Calculations on PdN2F14 (I4/m) (+4.5% biaxial strain in the (001) plane, other dimensions held) with HSE06+D3 yield a theoretical electronic band gap of 4.73 eV.